Simulation summary

r²SCAN run on MnPd₂Cu (space group Fm3̄m) (remark: metallic, and in good metals electrons carry most of the heat) finished: B/G = 2.99, longitudinal sound velocity = 4.79 km s⁻¹, transverse elastic wave velocity v_t = 2.30 km s⁻¹, v_m = 2.59 km s⁻¹, T_Debye = 320 K, κ_min = 0.90 W m-1 K-1